Calculated properties

- bare GaAs(110), O atom (bonded to H and C; donating an H bond to O) of intact adsorbed acetylacetone (enol), coverage 0.74 per nm²: HSE06 ΔSCF on r2SCAN+rVV10 geometries (remark: its lab check passed, but had no case like this; less sure, as electrons probably drifted into a level that the hole pulls down) core-level O 1s binding energy (from the vacuum level of the adsorbate-free surface, calibrated to one measured line) 538.77 eV
- polar orthorhombic (Pca21) Hf0.5Zr0.5O2 with La on 3.12% of the cation sites, Y on 3.12% of the cation sites and compensating vacancies on 1.56% of the O sites, stress-free, one quasi-random Hf15Zr15LaYO63 cell, uniform polarization reversal through the tetragonal structure: r2SCAN+rVV10 volume per cation site (at the transition state) 34.02 Å³, theoretical band gap (at the transition state) 4.04 eV
- a single Cu adatom on one layer of pseudomorphic Ru on Cu(111): transition-state theory on r2SCAN+rVV10 (remark: not checked against measurements; the adatom is metastable, as it's lower once it enters or rearranges the surface; the adatom is partly embedded, or the surface buckles under it; the slab's magnetism may be an artefact; the added element's arrangement is assumed; the prefactor is assumed, and may be tenfold off) rate per path of hopping in the easiest direction (25 °C) 7.0 s⁻¹, rate per path of hopping in the easiest direction (100 °C) 2200 s⁻¹, rate per path of hopping in the easiest direction (250 °C) 1.7e+06 s⁻¹, rate per path of hopping in the easiest direction (400 °C) 7.1e+07 s⁻¹
- IrF<sub>6</sub>* + H* -> IrF<sub>5</sub>* + HF* on Ir (211): r2SCAN+rVV10//rev-vdW-DF2 (remark: this method puts whole depositions too far uphill) reaction energy (each species adsorbed separately) -0.79 eV